Simulation summary

When a single Rh adatom at an A step (with a square microfacet), with Sn in every second site of its edge, of Rh(111) is calculated with RPBE (remark: the same calculation in r2SCAN+rVV10 missed its lab check on barriers; the added element's arrangement is assumed), the Ea for hopping on the upper terrace is 0.123 eV, the migration barrier along the step bottom, by hopping is 0.602 eV, the interlayer hopping barrier Ea, upper step edge → lower terrace is 0.753 eV, the EES (hopping), descent saddle relative to terrace saddle is 0.632 eV, the downhill exchange barrier at the step, from the upper edge is 0.179 eV and the ΔEES for the exchange mechanism, ETS(descent) − ETS(terrace) is 0.058 eV.
When a single Mo adatom at a close-packed step, with Bi in every second site of its edge, of Mo(110) is calculated with DFT-PBEsol (remark: the same calculation in r2SCAN+rVV10 missed its lab check on barriers; the adatom is metastable, as it's lower once it enters or rearranges the surface; the added element's arrangement is assumed), the Ea for hopping on the upper terrace is 0.562 eV, the migration barrier along the step bottom, by hopping is 0.797 eV, the interlayer hopping barrier Ea, upper step edge → lower terrace is 2.406 eV, the EES (hopping), descent saddle relative to terrace saddle is 2.756 eV, the downhill exchange barrier at the step, from the upper edge is 0.422 eV and the ΔEES for the exchange mechanism, ETS(descent) − ETS(terrace) is 0.771 eV.
We ran r2SCAN+rVV10 on Cu/Cu(111), single adatom at an A-type step with alternating Cu and Sb edge atoms (remark: this method missed its lab check on barriers; the adatom is metastable, as it's lower once it enters or rearranges the surface; the added element's arrangement is assumed) and found that its Ea for hopping on the upper terrace is 0.100 eV, its migration barrier along the step bottom, by hopping is 0.239 eV, its interlayer hopping barrier Ea, upper step edge → lower terrace is 0.960 eV, its EES (hopping), descent saddle relative to terrace saddle is 0.861 eV, its downhill exchange barrier at the step, from the upper edge is 0.434 eV and its ΔEES for the exchange mechanism, ETS(descent) − ETS(terrace) is 0.334 eV.